Computed values

- MnCoNi2 (space group No. 47), uniaxial [100] strain of -3.6%: r2SCAN calculated energy band gap 0.00 eV
- LuNbO4 (lutetium niobate) (space group No. 115): B3LYP calculated energy band gap 3.28 eV
- InGa2Al3N6 (space group Cm), at 16 GPa: HSE06@PBE calculated energy band gap 3.64 eV
- ZrCd2 (space group I4/mmm), on the lattice of ZrAg2: SCAN calculated energy band gap 0.00 eV
- In2SeS (space group No. 186), P = 1 GPa: PBE+D3(BJ) calculated energy band gap 0.59 eV
- HfZrN2 (space group No. 12): BLYP calculated energy band gap 0.00 eV
- HgZnGaSb2 (space group No. 10): PBEsol calculated energy band gap 0.00 eV
- RbAu (space group Pm-3m), on the lattice of CsAu: r2SCAN calculated energy band gap 0.86 eV